Simulation summary

In experiments on SiC (alpha, wurtzite, P63mc), the electron mass is 0.6 m_e (300 K). r²SCAN, without spin-orbit coupling, over all directions predicts that SiC in P21 has an electron effective mass of 0.42 electron masses.
r2SCAN predicts that Dy2CF2 in P-3m1 (face: (0 0 1)) has a mean surface energy of the equilibrium shape of 0.66 J/m², a share of the equilibrium shape on its main form of face of 53 %, a flatness of the equilibrium shape of 2.6, an elongation of the equilibrium shape of 1, a sphericity of the equilibrium shape of 0.73 and a formation energy of a 5 nm particle of -2.637 eV per atom.
r²SCAN+rVV10 gives the (001) surface of SiTe2 (silicon ditelluride) in No. 88 (remark: perhaps lowered by a distortion) a surface energy of 0.22 J/m².
r2SCAN predicts that TlHgGe2O7 in No. 74 has a density of 8.90 g/cm³, an energy above competing phases of 92 meV/atom, a cohesive energy of 3.87 eV/atom and a states at Fermi level of 0.32 per eV per atom.
r2SCAN predicts that weberite-type La3TaO7 has a formation energy of -3.65 eV per atom.
r2SCAN gives Cs6Ga13Ge13As8 in F-43m a density of 5.47 g/cm³, an energy above competing phases of 20 meV/atom, a cohesive energy of 3.15 eV/atom and a states at Fermi level of 0.07 per eV per atom.
r2SCAN gives a neutral Cu vacancy in CuAlGeSiP4 in Pc (Cu-rich) a formation energy of 1.65 eV.
LAK gives Be11Al2Si11P24 in No. 1 an energy above competing phases of 14 meV/atom.
r2SCAN gives a (10-2)-oriented X1-YSO surface a surface energy of 0.90 J/m².
HSE06 gives K4Mo2O7(O2) in No. 1 a magnetic moment of 0.00 μB per atom.
r2SCAN gives zinc-blende ZnS in F-43m a binding energy of a hydrogen-like donor of 40.0 meV, an orbital radius of a hydrogen-like donor of 21.1 Å and a static permittivity that screens a point charge of 8.5.
HSE06 gives Bi2AsS2 in No. 12 a computed least direct gap of 0.63 eV.